{"compound": "bare, unpassivated (110) In0.5Ga0.5As", "system": "As atom (bonded to 3 H, and to Ga of the surface) of intact adsorbed AsH3, at a coverage of 0.69/nm²", "method": "r2SCAN+rVV10", "remark": "the alloy is an ordered stand-in", "minimum As–H bond length [Å]": 1.50, "maximum As–H bond length [Å]": 1.51, "d(As–Ga_surf) [Å]": 2.64, "height z (z = 0 at the top heavy atom of the adsorbate-free surface) [Å]": 1.6}
{"compound": "clean anatase-TiO2(101) slab", "system": "As atom (bonded to 3 H, and to Ti of the surface) of intact adsorbed AsH3, at a coverage of 0.86/nm²", "method": "r2SCAN+rVV10", "minimum As–H bond length [Å]": 1.50, "maximum As–H bond length [Å]": 1.51, "d(As–Ti_surf) [Å]": 2.90, "height z (z = 0 at the top heavy atom of the adsorbate-free surface) [Å]": 1.9}